DFT results

low quartz (SiO$_{2}$), V$_{\mathrm{O}}$-Mg$_{\mathrm{Si}}$ pair, charge +1, spin 1/2, about C1 symmetry, nucleus: Si with 4 O at 1.59 to 1.67 Å, 1.67 Å from the atom with the most spin by r2SCAN on HSE06 geometries (remark: HSE06, which gave the structure, may spread the hole too far) -> atomic spin population (Voronoi partitioning) -0.011 electrons
oxygen vacancy near the Si$_{4}$O$_{5}$N$_{2}$/Si(001) interface, 0.3 Å into the amorphous Si4O5N2 from interface 1, total charge 0, reaction: Si-Si + HCl → Si-Cl + H-Si by HSE06 (remark: one path at one site in one model; not checked against measurements) -> IS energy referenced to the separated reactants, neutral site and gas-phase HCl 0.03 eV, energy at the top of the minimum-energy path relative to the unreacted neutral site and isolated HCl 1.82 eV, final-state energy on the reaction path, measured from the unreacted neutral site and isolated HCl 0.09 eV
reaction N2H4* → 2 NH2* on Mo(110) precovered with 1.1 PhEt per nm², 1.75 nm² cell, PhEt: ethylbenzene by RPBE//rev-vdW-DF2 -> reaction barrier measured from the adsorbed reactant 0.31 eV, activation barrier for the back reaction starting from separately adsorbed products 2.96 eV
monoclinic ZrO$_{2}$, F$_{\mathrm{i}}$-Al$_{\mathrm{Zr}}$ pair, charge -2, on the O site with 3 Zr at 2.05 to 2.16 Å, atom: O with 1 Al at 1.83 Å, 2 Zr at 2.07 to 2.09 Å and 1 F at 2.39 Å, 1.8 Å from the defect by PBEsol ΔSCF on r2SCAN geometries (remark: such values missed their lab check) -> O 1s binding energy shift with respect to the corresponding site in the pristine bulk -0.32 eV, O 1s BE shift referenced to the mean over O sites in the pristine host -0.54 eV
WSi2 [I4/mmm], C11b structure, in shear on (001) along [100], other stresses relaxed by r²SCAN -> strain along the plane normal under 21% shear 2.0 %
the reaction Al(C2H5)3* → Al(C2H5)2* + C2H5* on Al-terminated θ-CuAl2(001) precovered with 2.2 acac per nm², 1.83 nm² cell, acac: acetylacetonate by harmonic transition-state theory on RPBE//rev-vdW-DF2 (remark: the layer has a lower arrangement that the search missed; the surface itself rearranges; the layer rearranges into a higher form than its reference, and a lower one may exist; only an estimate, as no saddle converged; may be too fast, as any rise to the separated fragments isn't counted) -> common logarithm of the reaction probability per surface collision from the gas phase at 300 °C, layer blocking not included -27.2
BaZn$_{2}$Si$_{2}$ [I4/mmm], crystal structure from r2SCAN by HSE06 + Boltzmann transport with a constant mean free path (remark: not checked against measurements) -> transverse ordinary magnetoresistance Δρ/ρ$_{0}$ (three-axis mean, B × mean free path = 100 T·nm) 3.7 %, transverse ordinary magnetoresistance Δρ/ρ$_{0}$ (three-axis mean, B × mean free path = 1000 T·nm) 75 %, three-axis-averaged longitudinal orbital magnetoresistance at Bλ = 100 T·nm 2.1 %, three-axis-averaged longitudinal orbital magnetoresistance at Bλ = 1000 T·nm 25 %
Pca2₁ ZrO$_{2}$ with 6.25% Y on cation sites, compensated by vacancies on 1.56% of O sites, coherently strained (111) film, -3% biaxial, disorder represented by one Zr$_{30}$Y$_{2}$O$_{63}$ quasirandom cell, single ferroelectric domain, 1-axis long, 3-axis parallel to the fluorite-referenced polarization by r2SCAN+rVV10 (remark: not checked against measurements) -> C44 79 GPa, C55 78 GPa, C66 116 GPa